Computed values

Within G0W0 from r2SCAN (with r2SCAN's spin-orbit coupling added), Ca2Cd2P2Te in R-3m is found to have a calculated direct QP gap (G₀W₀+SOC) of 1.88 eV and a calculated energy difference between the lowest direct and fundamental quasiparticle gaps (G₀W₀ including spin–orbit coupling) of 0.05 eV.
KBiS2 in R-3m was studied in G0W0 from r2SCAN (with r2SCAN's spin-orbit coupling added), where its calculated direct QP gap (G₀W₀+SOC) equals 2.06 eV and its calculated energy difference between the lowest direct and fundamental quasiparticle gaps (G₀W₀ including spin–orbit coupling) equals 0.34 eV.
Na2HgO2 in I4/mmm was studied in G0W0 from r2SCAN (with r2SCAN's spin-orbit coupling added), where its calculated direct QP gap (G₀W₀+SOC) equals 3.47 eV and its calculated energy difference between the lowest direct and fundamental quasiparticle gaps (G₀W₀ including spin–orbit coupling) equals 0.14 eV.
Ga2IBr in Amm2, #38 was studied in G0W0 from r2SCAN (with r2SCAN's spin-orbit coupling added), where its calculated direct QP gap (G₀W₀+SOC) equals 2.28 eV and its calculated energy difference between the lowest direct and fundamental quasiparticle gaps (G₀W₀ including spin–orbit coupling) equals 0.12 eV.
BaAl2TeI6 in P-1 was studied in G0W0 from r2SCAN (with r2SCAN's spin-orbit coupling added), where its calculated direct QP gap (G₀W₀+SOC) equals 4.86 eV and its calculated energy difference between the lowest direct and fundamental quasiparticle gaps (G₀W₀ including spin–orbit coupling) equals 0.05 eV.
Within G0W0 from r2SCAN (with r2SCAN's spin-orbit coupling added), KTlSe in Pnma, #62 is found to have a calculated direct QP gap (G₀W₀+SOC) of 1.31 eV and a calculated energy difference between the lowest direct and fundamental quasiparticle gaps (G₀W₀ including spin–orbit coupling) of 0.23 eV.
Within G0W0 from r2SCAN (with r2SCAN's spin-orbit coupling added), NbS2Cl2 in C2/m, #12 is found to have a calculated direct QP gap (G₀W₀+SOC) of 2.98 eV and a calculated energy difference between the lowest direct and fundamental quasiparticle gaps (G₀W₀ including spin–orbit coupling) of 0.00 eV.
In2SiF6 in C2/m, #12 was studied in G0W0 from r2SCAN (with r2SCAN's spin-orbit coupling added), where its calculated direct QP gap (G₀W₀+SOC) equals 6.05 eV and its calculated energy difference between the lowest direct and fundamental quasiparticle gaps (G₀W₀ including spin–orbit coupling) equals 0.43 eV.
Y(CO3)(OH) in Fdd2, #43 was studied in G0W0 from r2SCAN (with r2SCAN's spin-orbit coupling added), where its calculated direct QP gap (G₀W₀+SOC) equals 8.57 eV and its calculated energy difference between the lowest direct and fundamental quasiparticle gaps (G₀W₀ including spin–orbit coupling) equals 0.09 eV.
Within G0W0 from r2SCAN (with r2SCAN's spin-orbit coupling added), LiBiSe2 in Fd-3m, #227 is found to have a calculated direct QP gap (G₀W₀+SOC) of 1.93 eV and a calculated energy difference between the lowest direct and fundamental quasiparticle gaps (G₀W₀ including spin–orbit coupling) of 0.37 eV.
ZnHBr in P212121 was studied in G0W0 from r2SCAN (with r2SCAN's spin-orbit coupling added), where its calculated direct QP gap (G₀W₀+SOC) equals 6.37 eV and its calculated energy difference between the lowest direct and fundamental quasiparticle gaps (G₀W₀ including spin–orbit coupling) equals 0.17 eV.
Mg3InAs3 in C2221, #20 was studied in G0W0 from r2SCAN (with r2SCAN's spin-orbit coupling added), where its calculated direct QP gap (G₀W₀+SOC) equals 1.47 eV and its calculated energy difference between the lowest direct and fundamental quasiparticle gaps (G₀W₀ including spin–orbit coupling) equals 0.00 eV.